First-principles data

crystal & space group & system & theory & remark & result \\
\hline
Heusler FeCo2Ge & Fm-3m & Rh substituting for Co, 1 in 16 & r2SCAN meta-GGA & doubtful: the average over energy may be far from the value at the Fermi level itself, and can even change the other way & DOS within ~0.4 eV of EF 0.324 states/eV per atom; near-EF spin polarization -6.71 % \\
monoclinic Pd₈CdAu₇Bi₂ & Cm, no. 8 & - & MACE-MPA-0 (machine-learned potential) & - & ΔHf -0.15 eV per atom \\